Calculated properties

PBEsol gives Ga2AlPSb2 (P3m1) (+1% biaxial strain in the (10-10) plane) (remark: without LO-TO splitting) a highest zone-center phonon frequency of 337 cm⁻¹. r2SCAN gives HfSn2GeO8 (Cmmm) (remark: without LO-TO splitting) a highest zone-center phonon frequency of 804 cm⁻¹. r²SCAN+rVV10 predicts that NiS6F2 (C2/m) (remark: without LO-TO splitting) has a highest zone-center phonon frequency of 628 cm⁻¹. PBEsol predicts that Pb3SnO (Pm-3m) (on the lattice of Ca3SnO) (remark: without LO-TO splitting) has a highest zone-center phonon frequency of 219 cm⁻¹. PBEsol predicts that HfPdCuGa2 (I-4m2) (remark: without LO-TO splitting) has a highest zone-center phonon frequency of 299 cm⁻¹. PBEsol predicts that thallous hexafluorophosphate (R-3m) (+1.6% biaxial strain in the (0001) plane, other dimensions held) (remark: without LO-TO splitting) has a highest zone-center phonon frequency of 780 cm⁻¹. PET-OMAD-S (machine-learned potential) predicts that aluminum orthoniobate (P2/c) (remark: without LO-TO splitting) has a highest zone-center phonon frequency of 820 cm⁻¹. PBEsol gives TaPt (Pmma) (remark: without LO-TO splitting) a highest zone-center phonon frequency of 181 cm⁻¹.